Simulation summary

Cu (Fm-3m), Mo migration by the vacancy mechanism, on Cu's site, paired with a vacancy of Cu by PBEsol on r2SCAN geometries → local magnetic moment on Mo in the transition state 0.0 μB
Ru (P63/mmc), Mo impurity on the (0001) surface, Mo incorporated substitutionally in the Ru edge row of the close-packed B ledge (triangular riser), line density 1/(8.1 Å), unreconstructed (01-19) vicinal face, terraces of mean width 10.5 Å bounded alternately by A and B ledges by RPBE on rescaled PBEsol geometries → magnetic moment on the Mo atom 0.0 μB